Simulation summary

According to r²SCAN, NbGa3Ca3Si2O14 (10-10) (P321) has a NH3 adsorption energy at a metal or metalloid cation site of -1.11 eV.
At the r²SCAN level, Fe4Zr3Si4 (Immm) (spin polarisation off) shows a calculated band-gap energy of 0.00 eV.
At the the study of doping limits (r²SCAN, against HSE06's band edges) level, geikielite (MgTiO3) (R-3) shows a p-type Fermi-level pinning energy above the valence-band maximum of 2.07 eV and a depth of the n-type pinning level below the bottom of the conduction band of 0.31 eV.
According to HSE, Rb2PtC2 (P-3m1) has a calculated band-gap energy of 1.79 eV.